Computed values

vacant O site near the interface of SiO2 on 4H-SiC (0001) and (000-1), 3.1 Å into the amorphous SiO2 from interface 1, the Si face, (0001), of 4H-SiC against SiO2, total charge 0, reaction: Si-Si + NH3 → Si-NH2 + H-Si by RPBE (remark: one path at one site in one model; the bonds that change differ from those named; an end point may not be fully relaxed; not checked against measurements) → energy at the top of the minimum-energy path relative to the unreacted neutral site and isolated NH3 2.65 eV